LDA predicts that LaZn in Pm$\bar{3}$m has a N(E) within ~0.2 eV of E$_{F}$ of 0.987 states/eV per atom and an avg. Fermi velocity v$_{F}$ of 4.475 10⁵ m/s.